Calculated properties

Calculations on La2MnGaO6 (R-3) with r2SCAN+rVV10 (remark: doubtful: it includes the strain energy of another functional's geometry) yield a LaGaO3–LaMnO3 mixing energy (R-3c endmembers as reference) of 39.17 meV atom⁻¹.